First-principles data

Ta4AlW5 [P4/mmm, #123], +1% biaxial strain in the (001) plane by SevenNet-0 (machine-learned potential) → min. optical phonon freq. at Γ (imag. as negative) 40.62 cm-1
AlSiCN [P3m1, #156], -3% biaxial strain in the (11-20) plane by r²SCAN → min. optical phonon freq. at Γ (imag. as negative) 255.9 cm-1, κl,avg (300 K) 371.3 W/(m K), phonon thermal conductivity perpendicular to the c-axis at 300 K 415.5 W/(m K), lattice thermal conductivity κL along c at 300 K 282.9 W/(m K), mean phonon thermal conductivity κph at 300 K, excluding phonon-isotope scattering 385.6 W/(m K)
HfTi2N2 [Immm, #71], at 2.5 GPa by GGA-PBEsol → min. optical phonon freq. at Γ (imag. as negative) 160.5 cm-1
InGeAsS [P3m1, #156] by rev-vdW-DF2 → min. optical phonon freq. at Γ (imag. as negative) 47.94 cm-1
Ta2Mn [P2_1/m, #11] by r²SCAN → min. optical phonon freq. at Γ (imag. as negative) 76.26 cm-1
NbV3CN3 [P3m1, #156] by PET-OMat-S (machine-learned potential) → min. optical phonon freq. at Γ (imag. as negative) 144.6 cm-1
Pb5SnS4Se2 [P-3m1, #164], +2.4% biaxial strain in the (11-20) plane by r²SCAN → min. optical phonon freq. at Γ (imag. as negative) -79.87 cm-1
calcium magnesium oxide [P3_121, #152] by r²SCAN → min. optical phonon freq. at Γ (imag. as negative) 47.08 cm-1, one-third of the trace of the high-frequency dielectric tensor 3.099, mean long-wavelength refractive index 1.760, Δn (ne − no) 0.007